{"compound": "ordered In0.5Al0.5P0.5Sb0.125As0.375", "space_group": "Cm", "method": "SevenNet-l3i5 (machine-learned potential)", "polycrystalline shear modulus in the Voigt-Reuss-Hill approximation [GPa]": 30.29, "E_Hill [GPa]": 77.27, "ω_max(Γ) of the simulation cell [cm-1]": 382.7, "mixing energy relative to InAlPAs and InAlPSb in the Pm structure [meV atom⁻¹]": -0.605, "Poisson's ratio (Voigt–Reuss–Hill average)": 0.276, "empirically estimated Vickers hardness [GPa]": 4.573}
{"compound": "MgZnAl4O8", "space_group": "F-43m", "system": "neutral H interstitial, 28-atom cell", "method": "GGA-PBE", "net spin magnetization integrated over the cell [μ_B]": 1, "maximum local spin moment [μ_B]": 0.506}
{"compound": "NiRuSi4", "system": "(101)-oriented slab, about 13 Å thick ({111} on the underlying cubic axes), with Al for the outermost Si", "method": "r²SCAN", "density of states N(E) averaged over approximately EF ± 0.2 eV [states/eV per atom]": 0.388}
{"compound": "gold", "system": "(001) facet, 16.3 Å film", "method": "GGA-PBE", "density of states N(E) averaged over approximately EF ± 0.2 eV [states/eV per atom]": 0.229}
{"compound": "Ag", "space_group": "R-3m", "system": "Au substituting for Ag (site 1 of 2), 8.33% Au", "method": "r²SCAN", "lattice parameter a [angstrom]": 2.908, "cell length c [angstrom]": 21.34, "mean distance between the dopant and its 12 nearest neighbours [angstrom]": 2.908, "ΔV_atom/V_atom [%]": 0.145}
{"compound": "Ta", "space_group": "Im-3m", "system": "(110) surface, 16.3 Å film", "method": "GGA-PBEsol", "work function [eV]": 4.83, "measured": "work function 4.8 eV (bcc, single crystal, (110) face, thermionic emission)"}
{"compound": "silicon-III", "system": "(001) facet, 6.7 Å film, hydrogen-capped", "method": "HSE", "conduction band minimum below the vacuum level [eV]": 3.40}
{"compound": "gallium phosphide", "system": "v_{Ga}⁰, 32-atom cell", "method": "LDA", "remark": "doubtful: the moment doesn't fit the electron count, so bands are partly filled on this k-mesh", "net spin magnetization integrated over the cell [μ_B]": 1.853, "maximum local spin moment [μ_B]": 0.124}
{"compound": "thorium dodecaboride", "space_group": "Fm-3m", "system": "(001) facet, 3.8 Å film", "method": "r²SCAN+SOC", "surface energy σ [J/m²]": 3.39}
{"compound": "ScSb3SeTe5", "system": "2D sheet", "method": "GGA-PBEsol", "remark": "doubtful", "conduction band minimum below the vacuum level [eV]": 4.14}
{"compound": "HfSSe", "system": "I substituting for S in a sheet, 25% I", "method": "RPBE", "remark": "doubtful", "work function [eV]": 4.36}
{"compound": "ordered Si0.125Ge0.875", "space_group": "Cmm2", "system": "Si_{i}⁰, under -1% of biaxial strain in the (110) plane, 32-atom cell, Si-rich", "method": "GGA-PBEsol", "formation enthalpy [eV]": 3.61}
{"compound": "TaWS4", "space_group": "Cm", "system": "sheet, 1 layer", "method": "PET-OMAD-S (machine-learned potential)", "remark": "doubtful: it includes the strain energy of another functional's geometry", "formation enthalpy [eV per atom]": -1.01}
{"compound": "Zn2MgCd3S4Se2", "space_group": "P3m1", "system": "v_{Zn}⁰ (next to 4 S), 36-atom cell", "method": "LDA", "remark": "doubtful: the moment doesn't fit the electron count, so bands are partly filled on this k-mesh", "net spin magnetization integrated over the cell [μ_B]": 1.514, "maximum local spin moment [μ_B]": 0.198}
{"compound": "Sc2Ge2Se2S3", "space_group": "P3m1", "method": "LDA (VWN)", "remark": "doubtful: it includes the strain energy of another functional's geometry", "mixing energy relative to Sc2Ge2Se5 and Sc2Ge2S5 in the P-3m1 structure [meV atom⁻¹]": 11.16}
{"compound": "InCu2LaO4", "space_group": "C2/m", "system": "N_{O} (2-fold site), under +2% of biaxial strain in the (001) plane (on the ordered crystal's own axes), 25% N", "method": "HSEsol", "calculated energy of the lowest unoccupied state relative to the highest occupied state [eV]": 1.326, "net spin magnetization integrated over the cell [μ_B]": 1, "maximum local spin moment [μ_B]": 0.414}